Simulation summary

| Compound | Symmetry | Case | lab value | Functional | Remark | Vacuum work function [eV] |
|---|---|---|---|---|---|---|
| tetrataenite (NiFe) | - | (110) surface plane, d_slab = 3.6 Å | - | vdW-DF2 | - | 4.37 |
| Fe₂CoMn | P4/mmm, No. 123 | (110) surface plane, d_slab = 7.8 Å | - | r²SCAN | doubtful | 4.84 |
| HfTaPtSe6 | - | sheet | - | LDA | - | 4.80 |
| La₂TeI₂ | R3̄m, No. 166 | free-standing 2D crystal, 1 layer thick | - | PBE+D3(BJ) | - | 3.80 |
| Hf₃Ge₂ | P4/mbm, No. 127 | (100) surface plane, d_slab = 10.6 Å | - | rev-vdW-DF2 | - | 4.07 |
| WNbO₄ | Cmmm, No. 65 | (010) surface plane, d_slab = 10.6 Å | - | r²SCAN | - | 4.58 |
| NiHI | P6₃/mmc, No. 194 | (112̄0) surface plane, d_slab = 11.1 Å | - | vdW-DF | - | 5.16 |
| ordered Ba₀.₇₅Sr₀.₂₅ | Fm3̄m, No. 225 | (110) surface plane, d_slab = 13.7 Å | - | GGA-PBEsol | - | 2.49 |
| L21 Co₂FeAl | - | (110) surface plane, d_slab = 6.0 Å | - | GGA-PBEsol | - | 4.89 |
| NaCl-type LaS | - | (001) surface plane, d_slab = 5.8 Å | LaS (phase not stated): work function 3.73 eV (1500 K, thermionic emission) | GGA-PBEsol | - | 2.36 |
| HfNb₂ | P3̄m1, No. 164 | (112̄0) surface plane, d_slab = 9.4 Å | - | GGA-PBE | - | 4.73 |
| PtFe₃ | - | (111)-oriented slab, thickness ~8 Å, Au replacing the outermost Pt atoms | - | GGA-PBEsol | - | 5.05 |
| MnFe₆ | C2/m, No. 12 | (100) surface plane, d_slab = 13.1 Å | - | r²SCAN | - | 4.28 |
| TiSi | - | (100)-oriented slab, thickness t ≈ 13 Å | - | GGA-PBE | - | 2.91 |
| Sb₂Te₃ | Immm, No. 71 | (100) surface plane, d_slab = 6.5 Å | Sb2Te3 (R-3m): work function 4.45 eV | LDA | - | 5.00 |
| Co₃Au | Pm3̄m, No. 221 | (111) surface plane, d_slab = 6.3 Å | - | GGA-PBEsol | - | 5.16 |
| WN₂ | P6₃/mmc, No. 194 | (112̄0) surface plane, d_slab = 5.8 Å | - | GGA-PBE | - | 3.90 |
| alpha-TiCl3 | R-3 | sheet, 1 layer | - | LDA | - | 5.30 |
| CuSn₄ | - | (110)-oriented slab, thickness ~8 Å, In replacing the outermost Sn atoms | - | GGA-PBE | doubtful | 3.82 |
| phi-AgIn₂ | - | (101) surface plane, d_slab = 10.8 Å | - | revPBE | - | 3.89 |
| V2AlC MAX phase | P63/mmc | (11-20) surface, 5.8 Å film | - | GGA-PBEsol | - | 4.01 |
| TiMo | Cmmm, No. 65 | (010) surface plane, d_slab = 6.9 Å | - | revPBE | - | 4.08 |
| MoTiC2 | P-6m2 | (11-20) surface, 5.4 Å film | - | GGA-PBE | doubtful: the cells may differ in a second way, such as a distortion that only some of them made, so their differences needn't come from the stated change | 4.29 |
| CrB-type CaSi | - | (001) surface plane, d_slab = 3.9 Å | - | GGA-PBEsol | - | 2.84 |